According to PET-OMat-S (machine-learned potential), the (11-20) surface plane of rhombohedral In3Al2P3As2 (space group R3m, No. 160) (4.1 Å film) has a surface energy of 0.48 J/m².

According to PW91, tetragonal CeLaFe2Si2 (space group P4mm, No. 99) has a density of states within about 0.4 eV of the Fermi level of 1.363 states/eV per atom.

At the GGA-PBEsol level, the (010) surface plane of orthorhombic CoNiGeSi (space group Pmn21, No. 31) (15.8 Å film) shows a surface energy of 2.44 J/m².

At the GGA-PBEsol level, the (110) surface plane of tetragonal HfTiNbN3 (space group I4mm, No. 107) (4.4 Å film) shows a work function of 2.99 eV.

At the MACE-MPA-0+D3(BJ) (machine-learned potential) level, a sheet of BiSbSTe2 (space group R3m) (1 layer) shows a formation energy of -0.16 eV per atom.

At the LDA level, a Va_La[0] center in rhombohedral lanthanum ferrite (30-atom cell) shows a net spin moment of the cell of 1 μB and a largest spin moment on one atom of 3.736 μB.

At the GGA-PBEsol level, the (001) surface plane of MnP-type nickel germanide (5.7 Å film) shows a surface energy of 1.61 J/m².

According to GGA-PBE, 2H-LiNbS2 (space group P63/mmc, No. 194) (remark: doubtful: it includes the strain energy of another functional's geometry) has a formation energy of -1.39 eV per atom.